Simulation summary

- IrPt₂PdSi₄ (space group No. 6), (001) biaxial strain ε∥ = +2%, ordered-cell indexing: r2SCAN meta-GGA electronic DOS in a window of about ±0.4 eV centered on the Fermi energy 0.222 states/eV per atom
- Ti₃N₂ (space group No. 167): r²SCAN+rVV10 electronic DOS in a window of about ±0.2 eV centered on the Fermi energy 0.404 states/eV per atom